DFT results

According to r2SCAN+rVV10 with HSE06 band edges, a hafnium digermanide (010) [Cmcm]/strontium titanate (100) [Pm-3m] stack (remark: this method failed a lab check: a barrier's change between two metals on one substrate) has an electron barrier height of 0.164 eV and a hole barrier height of 3.17 eV.
According to r2SCAN+rVV10 with HSE06 band edges, P63/mmc Co(10-11) on P63mc AlN(10-10) (remark: this method failed a lab check: a barrier's change between two metals on one substrate) has an electron barrier height of 2.74 eV and a hole barrier height of 2.90 eV.
According to r2SCAN+rVV10 with HSE06 band edges, an antimony(0001) [R-3m]/lanthanum oxyorthosilicate (100) [P2_1/c] stack (remark: this method failed a lab check: a barrier's change between two metals on one substrate) has an electron barrier height of 3.66 eV and a hole barrier height of 2.58 eV.
According to r2SCAN+rVV10 with HSE06 band edges, an aluminum(100) [Fm-3m]/potassium tetrachloropalladate(II) (111) [P4/mmm] stack (remark: this method failed a lab check: a barrier's change between two metals on one substrate) has an electron barrier height of 0.477 eV and a hole barrier height of 2.57 eV.